Calculated properties

| Crystal | Method | Work of separation [J/m²] | Shortest distance across [Å] | Contact potential [eV] |
|---|---|---|---|---|
| Pm-3m CuAu3(111) on Fm-3m TbAs(100) | r²SCAN+rVV10 | 1.63 | 2.53 | 1.11 |